DFT results

According to r2SCAN+rVV10, MoSbP (space group C2/m) has a ρ of 7.43 g cm⁻³, an E$_{coh}$ of 4.16 eV/atom and a density of states at the Fermi level of 0.36 per eV per atom.
According to r2SCAN+rVV10, Na$_{2}$Cd$_{12}$S$_{15}$ (space group P1, no. 1) has a ρ of 4.41 g cm⁻³, a formation energy with respect to competing phases of 31 meV/atom and an E$_{coh}$ of 2.99 eV/atom.
According to r²SCAN, HoTi$_{2}$Al (space group Pbcm, no. 57) (remark: 4f moments left out; the magnetic order is undecided) has a total magnetic moment per atom of 0.00 μB per atom.
As measured, CuFeO2 (R-3m) has a formation enthalpy of -512.9 kJ/mol (298 K). At the HSE06 level, CuFeO$_{2}$ (space group I$\bar{4}$m2, no. 119) shows an E$_{form}$ of -1.22 eV/atom.
According to r²SCAN, CaCd$_{4}$O$_{5}$ (space group I4/m, no. 87) has a G of 58 GPa and a modulus of elasticity in tension of 154 GPa.
According to optB88-vdW, HfTiMnNiSi$_{2}$ (space group P2$_{1}$/m, no. 11) has a ρ of 7.74 g cm⁻³, a formation energy with respect to competing phases of 42 meV/atom and a density of states at the Fermi level of 0.65 per eV per atom.
At the r2SCAN+U level, SrTiO$_{2}$ (space group P4/mmm, no. 123) shows a ρ of 4.51 g cm⁻³, a formation energy with respect to competing phases of 110 meV/atom and a density of states at the Fermi level of 0.23 per eV per atom.
According to rev-vdW-DF2, Sb$_{2}$Po$_{2}$Se (space group R$\bar{3}$m, no. 166) has a ρ of 7.59 g cm⁻³, a formation energy with respect to competing phases of -10 meV/atom and a density of states at the Fermi level of 0.00 per eV per atom.
At the PET-MAD, harmonic, on a structure that the potential relaxed and DFT didn't level, Au$_{2}$RuO$_{6}$ (space group P$\bar{4}$n2, no. 118) shows a minimum optical mode frequency at Γ from a machine-learning force field (MLFF, imaginary modes negative) of 58 1/cm, a highest zone-centre mode wavenumber from an ML force field neglecting LO/TO splitting of 926 1/cm, a minimum phonon frequency over cell-doubling q-points with a machine-learned interatomic potential (negative values denote imaginary frequencies) of 36 1/cm, a most negative phonon frequency (MLIP, 0 if no imaginary modes) of 0 1/cm, a highest phonon frequency from a machine-learned interatomic potential of 926 1/cm and a first moment of the normalised phonon DOS from a machine-learned potential of 365 1/cm.
According to r2SCAN+rVV10, BiMgVO5 (space group P21/c) has an E$_{form}$ of -2.40 eV/atom.
At the r²SCAN level, the (112) WPt$_{3}$ surface (space group I4/mmm, no. 139) shows a vacuum work function of 5.37 eV.
According to r²SCAN, the (100) TcAs$_{4}$ surface (space group P$\bar{1}$, no. 2) has a surface energy per unit area of 0.88 J/m^2.